Q: What does ωB97X give for Co3IrSb4Te4 [R3] (remark: doubtful: it includes the strain energy of another functional's geometry)?
A: The energy of mixing ΔE_mix (reference states: IrSbTe and CoSbTe, both in space group P213) is 7.871 meV per atom.